Computed values

Compound	Space group	Case	Method	Remark	Result
IrNiO4	P2/c	(001) surface plane, 7.5 Å film	r2SCAN	-	density of states within about 0.2 eV of the Fermi level 0.428 states/eV per atom; spin polarisation near the Fermi level 22.00 %; largest spin moment on one atom 1.371 μB
BaIrRh2In4	R-3m	(10-10) surface plane, 3.9 Å film	PBEsol	doubtful	density of states within about 0.2 eV of the Fermi level 0.597 states/eV per atom
Sc5Co4Ga	P4/mmm	-	LDA	-	density of states within about 0.2 eV of the Fermi level 0.554 states/eV per atom; largest spin moment on one atom 0.343 μB
Ca6NiSb2	P-62m	(10-10) surface plane, 14.2 Å film	HSE06	-	density of states within about 0.2 eV of the Fermi level 0.391 states/eV per atom
Sc3Ir2Zn	P4/mmm	(101) surface plane, 9.1 Å film	LDA	doubtful	density of states within about 0.2 eV of the Fermi level 0.825 states/eV per atom
Sc5C	R-3m	(11-20) surface plane, 4.9 Å film	PBEsol	-	density of states within about 0.2 eV of the Fermi level 1.885 states/eV per atom
Sc2InS	-	(11-20) film, about 9 Å thick (on the ordered crystal's own axes)	MS-PBEl	-	density of states within about 0.2 eV of the Fermi level 0.691 states/eV per atom
ScV2	I4/mmm	(110) surface plane, 9.0 Å film	MS1	-	density of states within about 0.2 eV of the Fermi level 1.067 states/eV per atom
Fe5Si	P-3m1	(11-20) surface, 7.9 Å film	HSE06	-	density of states within about 0.2 eV of the Fermi level 0.282 states/eV per atom; spin polarisation near the Fermi level -18.52 %; largest spin moment on one atom 3.061 μB
LaScNi2Si2	P-3m1	(11-20) surface, 8.2 Å film	PBEsol	-	density of states within about 0.2 eV of the Fermi level 0.663 states/eV per atom
Sc3CAs	Cmcm	(100) surface, 7.1 Å film	PBEsol	-	density of states within about 0.2 eV of the Fermi level 0.895 states/eV per atom
SrCaRhGa	R3m	(11-20) surface plane, 10.6 Å film	HSE06	-	density of states within about 0.2 eV of the Fermi level 0.530 states/eV per atom
Ca2AuGa	Amm2	(010) surface plane, 8.2 Å film	r2SCAN	-	density of states within about 0.2 eV of the Fermi level 0.807 states/eV per atom
LaPd4Sn2	P42/mnm	(001) surface, 6.3 Å film	r2SCAN	-	density of states within about 0.2 eV of the Fermi level 0.715 states/eV per atom
ThSe	Pm-3m	(110) surface, 15.3 Å film	r2SCAN+SOC	-	density of states within about 0.2 eV of the Fermi level 0.859 states/eV per atom
RuIr3Co	-	(001)-oriented film, about 10 Å thick (on the ordered crystal's own axes), with Cu for the outermost Ir	LDA	-	density of states within about 0.2 eV of the Fermi level 1.359 states/eV per atom; spin polarisation near the Fermi level 3.84 %; largest spin moment on one atom 1.252 μB
Zr2Sn	I4/mcm	(101) surface, 4.4 Å film	r2SCAN	-	density of states within about 0.2 eV of the Fermi level 1.145 states/eV per atom
FeIr3Ga2	P4/mmm	(101) surface plane, 11.4 Å film	mBEEF	-	density of states within about 0.2 eV of the Fermi level 0.423 states/eV per atom; spin polarisation near the Fermi level -17.46 %; largest spin moment on one atom 3.331 μB
WIr2Al	P4/mmm	(110) surface plane, 8.0 Å film	HSE06	-	density of states within about 0.2 eV of the Fermi level 0.464 states/eV per atom
V8Ir	I4/mmm	(110) surface plane, 12.6 Å film	HSE06	-	density of states within about 0.2 eV of the Fermi level 0.731 states/eV per atom
TiSe	P-6m2	(11-20) surface, 8.4 Å film	r2SCAN+SOC	-	density of states within about 0.2 eV of the Fermi level 0.607 states/eV per atom
Y4RuPt3	P4/mmm	(110) surface plane, 12.1 Å film	r2SCAN	-	density of states within about 0.2 eV of the Fermi level 0.592 states/eV per atom
Ni4Au2Si7	-	(001)-oriented film, about 8 Å thick	LDA	-	density of states within about 0.2 eV of the Fermi level 0.465 states/eV per atom
CuZnAs	F-43m	-	MS-PBEl	-	density of states within about 0.2 eV of the Fermi level 0.243 states/eV per atom; mean Fermi velocity 8.590 10⁵ m/s
HfNbAu	P4/nmm	(100) surface plane, 5.1 Å film	r2SCAN	-	density of states within about 0.2 eV of the Fermi level 0.983 states/eV per atom
VHfTaC3	I4mm	(110) surface plane, 6.6 Å film	r2SCAN+D3(BJ)	-	density of states within about 0.2 eV of the Fermi level 0.350 states/eV per atom
HfRhPdSn	F-43m	(110) surface, 6.9 Å film	HSE03	-	density of states within about 0.2 eV of the Fermi level 0.469 states/eV per atom
Ba2AgCu	P2_1/m	(010) surface plane, 4.6 Å film	PBEsol	doubtful	density of states within about 0.2 eV of the Fermi level 0.435 states/eV per atom
BaRh2Ge2	I4/mmm	(101) surface plane, 11.8 Å film	HISS	-	density of states within about 0.2 eV of the Fermi level 0.397 states/eV per atom
La5RuSn2	Pbam	(010) surface, 18.7 Å film	vdW-DF3-opt2	-	density of states within about 0.2 eV of the Fermi level 0.992 states/eV per atom
V2ZnN	P6_3/mmc	(10-10) surface plane, 7.4 Å film	PBEsol	-	density of states within about 0.2 eV of the Fermi level 0.807 states/eV per atom
LaAg2Zn2	-	(100)-oriented film, about 8 Å thick (on the ordered crystal's own axes), with Cu for the outermost Ag	HSE06	doubtful	density of states within about 0.2 eV of the Fermi level 0.437 states/eV per atom